DFT results

r²SCAN+rVV10 predicts that the (111) surface of C22H24CuN4O4 (P-1) (ending in H over half a plane of H, half a plane of H and NH, from the bulk band edges) has an ionization potential (IP) of 4.60 eV. HSE06 hybrid DFT predicts that substitutional magnesium on the scandium site (Mg_Sc) in Sc2BaTe4 (Pnma) (site 4c at 0.06 0.25 0.39) has a transition level ε(1−/0) measured from the VBM of 0.02 eV and a transition level ε(1−/0) measured down from the CBM of 1.02 eV. HSE06 hybrid DFT predicts that Mo on Ga's site in β-Ga2O3 (C2/m) (site 4i at 0.09 0 0.29) (remark: further charges may be stable) has a zero-phonon transition energy for electron capture by the q = +3 defect of 2.49 eV, a reorganization energy for electron capture by the q = +3 defect of 1.13 eV, an average phonon energy ⟨ħω⟩ for electron trapping at a defect of charge +3 of 89 meV, a HR factor S, lower limit (e⁻ capture, charge state +3) of 12.7, a classical barrier for electron capture by multiphonon emission at a center of charge +3 of 0.41 eV and a luminescence band maximum for radiative capture of an electron by the defect with charge +3 of 1.35 eV. r²SCAN with HSE06 band edges gives magnesium on the indium site (Mg_In) in InMg2AgS4 (I-42m) a zero-phonon transition energy for electron capture by the q = 0 defect of 2.15 eV.